Calculations on Na4AsI (I4/mmm, no. 139) with LDA yield a volume of 29.3 Å³/atom.
With PET-MAD-S 1.6+D3(BJ) (machine-learned potential), we obtain for BiSb3Se2Te4 (Cm, no. 8) (uniaxial strain ε = +0.75% along [010]) a volume of 31.5 Å³/atom.
Calculations on Al4P3N (P-43m, no. 215) with PBE+D3 yield a volume of 17.4 Å³/atom.
Calculations on Mg2Cu3O5 (I-4m2, no. 119) (under an applied pressure of 12 GPa) with PET-OMat-S (machine-learned potential) yield a volume of 9.9 Å³/atom.
Calculations on Sc2AlN3 (P4/mmm, no. 123) with PBEsol yield a volume of 10.3 Å³/atom.
Calculations on Sn2GeSiO8 (P2/m) with PBEsol yield a volume of 10.4 Å³/atom.
Calculations on ZnAl7 (R-3m) with PET-MAD-S 1.6 (machine-learned potential) yield a volume of 15.7 Å³/atom.
Calculations on ordered Sn0.5Si0.5O2 (Cmmm, no. 65) with r2SCAN yield a volume of 9.8 Å³/atom.
With PBE+U, we obtain for Sr3CaMn4O12 (C2, no. 5) a volume of 11.5 Å³/atom.
With MACE-MPA-0+D3(BJ) (machine-learned potential), we obtain for ScTaO4 (P-4m2) a volume of 10.5 Å³/atom.
With r2SCAN+rVV10, we obtain for MgCo2O4 (Pmmn, no. 59) (-3.6% biaxial strain parallel to (100)) a volume of 8.9 Å³/atom.
With PBE, we obtain for LaPd2Sb2 (P4/nmm) a volume of 23.4 Å³/atom.
With PBE+U, we obtain for Gd3BWO9 (P6_3, no. 173) a volume of 12.8 Å³/atom.
Calculations on ScYAlN3 (P3m1) with PBE yield a volume of 14.5 Å³/atom.
Calculations on In4GaAs2Sb3 (Cm) (-0.75% biaxial strain in the (100) plane) with PET-OMAD-S (machine-learned potential) yield a volume of 30.4 Å³/atom.
With optB88-vdW, we obtain for ordered Ga0.5In0.5N (P3m1, no. 156) a volume of 14.1 Å³/atom.